Simulation summary

- δ-MoN [P6₃mc], (10-11) slab: r²SCAN+rVV10 surface energy 2.72 J/m2
- La₆CoPb₂ [Amm2], (140) slab: DFT (r2SCAN) surface energy 0.71 J/m2
- BaCaAlO3Cl [P4/nmm]: hybrid DFT (HSE06) theoretical band gap 4.61 eV
- SrLa₂O₄ [Pnma]: G0W0@r²SCAN theoretical band gap by G0W0 5.27 eV
- ScTe₂ [P-3m1]: r²SCAN+rVV10 energy of formation -1.04 eV/atom
- Au2SnSe3 [Cc]: hybrid DFT (HSE06) theoretical least direct gap 1.36 eV, theoretical band gap with spin-orbit coupling 1.18 eV
- La₂Al₇ [C2/m], (31-1) slab: DFT (r2SCAN) work function 3.75 eV
- InNb₃O₉ [P2₁]: DFT (r2SCAN) volume 13.1 Å³/atom
- Ti2NbSi [Cmcm]: DFT (r2SCAN) volume 16.3 Å³/atom
- Mg₇BeAl₁₆Ge₈N₃₂ [I-42m]: r²SCANh theoretical band gap 4.75 eV
- Cu₂ZnGeTe₃S [Cm]: derived from HSE06, and from the study of doping limits (r²SCAN+rVV10, against HSE06's band edges) span between the two doping limits 0.58 eV
- CdZn₃Se₄ [I-42m], (102) slab: r²SCAN+rVV10 ionization energy 5.97 eV
- Ni4Ir [I4/m]: DFT (r2SCAN) largest atomic moment 0.82 μB, magnetisation 0.78 T, size of the spin polarisation at Fermi level 70 %, lead of parallel spins over the best other order 44 meV per magnetic atom
- Mg₂Al₇ [C2/m], (40-3) slab: DFT (r2SCAN) work function 4.09 eV
- Bi₇Ta₃O₁₈ [P1]: DFT (r2SCAN) electronic permittivity by r2SCAN 5.53
- rock-salt MnTe, (100) slab: DFT (r2SCAN) surface energy 0.29 J/m2
- Ti₉GeO₂₀ [C2/m]: DFT (r2SCAN) net moment 0.00 μB/atom
- La11In8Ga12VO48 [C2]: r²SCANh (remark: the magnetic order is undecided) largest atomic moment 1.63 μB, magnetisation 0.02 T
- Cd₃Te₂S [Cc], (010) slab: r²SCAN+rVV10 semilocal electron affinity 4.54 eV, semilocal ionisation energy 5.65 eV
- Mo₄N₃ [Imm2], (011) slab: RPBE (remark: on the first side of (011), with the saddle 0.55 eV below the gas) barrier to splitting gaseous N2 in RPBE 0.00 eV
- Sc₂RhGa [P4/mmm]: DFT (r2SCAN) shear modulus 43 GPa, Young's modulus 113 GPa
- InNbO3 [P1]: the study of doping limits (r²SCAN, against HSE06's band edges) n-type doping limit below the conduction-band bottom 0.20 eV
- Ho₅Tl₂Ga [I4/mcm], (001) slab: DFT (r2SCAN) surface energy 1.08 J/m2
- CuAu-ordered InGaSb₂ [P-4m2], (110) slab: r²SCAN+rVV10 surface energy 0.71 J/m2